crystal  space group  system  method  remark  result  lab value
1T-PtS2  -  fixed PtSe2 cell  PBE+D3(BJ)  -  lowest optical phonon frequency at Γ (imaginary shown as negative) 251.5 1/cm  -
Cu2WS4  -  sheet, biaxial in-plane strain ε = +2%  r²SCAN  -  strain energy 5.901 meV atom⁻¹; average in-plane stress σ2D (+ tensile, − compressive) 1.158 N/m  -
FePt  Pm-3m  -  LDA  not the ground state  N(E) within ~0.2 eV of EF 1.478 states/eV per atom; spin polarization near the Fermi level -80.41 %; largest local spin magnetic moment μ_spin 2.855 μ_B  FePt (chemically ordered): ordered moment 2.8 μB (for Fe, neutron diffraction)
trigonal HfZr2C3  P-3m1, #164  fixed HfTa2C3 cell  GGA-PBE  -  calculated bandgap 0.00 eV  -
monoclinic ordered SnSi1.5Ge0.5N4  Pm, #6  -  GGA-PBEsol  -  V/N 12.4 Å3/atom  -
Zr4Al2SbP  Pm  +1.5% biaxial strain in the (001) plane  GGA-PBE  -  calculated bandgap 0.00 eV  -
hexagonal NdAuPb  P6_3/mmc, #194  -  r2SCAN+D3(BJ)  -  net magnetization 1.27 Bohr magnetons per atom  -
hcp Co  P6_3/mmc, #194  -  GGA-PBEsol  -  unit-cell edge length a 2.458 Å; lattice parameter c 3.967 Å; crystal density 9.430 g cm⁻³; average nearest-neighbor distance 2.439 Å  a = 2.507, c = 4.069 Å (hcp, 298 K), density 8.9 g/cm³ (α, hcp, 293 K)